Within DFT-PBEsol, hafnium substituting for silver in silver aluminum sulfide (AgAlS$_{2}$) (P3m1, No. 156) (1-in-9 replacement) is found to have a lattice parameter a of 3.500 Å, a unit-cell parameter c of 6.919 Å, an average distance from the dopant site to its 4 nearest neighbors of 2.519 Å and a relative change in mean atomic volume of 2.652 %.